[r²SCAN] MgTeO₄ (P2/c): gap slope with pressure = 33.2 meV/GPa, theoretical gap slope with log volume = -4.56 eV, theoretical least direct gap slope with log volume = -4.66 eV, hydrostatic bulk modulus = 138 GPa
[r²SCAN] Nd₄Ge₃S₁₂ (R3c) (remark: 4f levels left out): gap slope with pressure = -9.7 meV/GPa, theoretical gap slope with log volume = 0.54 eV, theoretical least direct gap slope with log volume = -0.12 eV, hydrostatic bulk modulus = 55.5 GPa
[r²SCAN] BaPd2S4 (P21/m): gap slope with pressure = -9.6 meV/GPa, theoretical gap slope with log volume = 0.48 eV, theoretical least direct gap slope with log volume = 0.25 eV, hydrostatic bulk modulus = 50.5 GPa
[r²SCAN] K₂Be(SO₄)₂·2H₂O (P2₁/c): gap slope with pressure = 135 meV/GPa, theoretical gap slope with log volume = -4.04 eV, theoretical least direct gap slope with log volume = -4.09 eV, hydrostatic bulk modulus = 29.9 GPa
[r2SCAN+rVV10] AgAu₂F₁₂ (P-1): gap slope with pressure = -12.1 meV/GPa, theoretical gap slope with log volume = 0.29 eV, theoretical least direct gap slope with log volume = 0.29 eV, log moment slope with log volume = 0.03, hydrostatic bulk modulus = 24.3 GPa
[r2SCAN+rVV10] C₄H₆Cl₄Cu₄N₄ (P2₁/c): gap slope with pressure = -6.3 meV/GPa, theoretical gap slope with log volume = 0.20 eV, theoretical least direct gap slope with log volume = -0.85 eV, hydrostatic bulk modulus = 32.3 GPa
[r2SCAN+U] MgTi₃O₆ (R-3): gap slope with pressure = -3.7 meV/GPa, theoretical gap slope with log volume = 0.56 eV, theoretical least direct gap slope with log volume = -0.16 eV, log moment slope with log volume = 0.53, hydrostatic bulk modulus = 153 GPa
[r²SCAN] Sr(BF₄)₂ (C2/m): gap slope with pressure = 128 meV/GPa, theoretical gap slope with log volume = -4.60 eV, theoretical least direct gap slope with log volume = -4.90 eV, hydrostatic bulk modulus = 36.0 GPa